Within SevenNet-l3i5 (machine-learned potential), tetragonal CaGaP in P4/nmm is found to have a bulk elastic modulus of 40 GPa.

Ca3EuSn8 in P-3m1 was studied in PBEsol, where its bulk elastic modulus equals 40 GPa.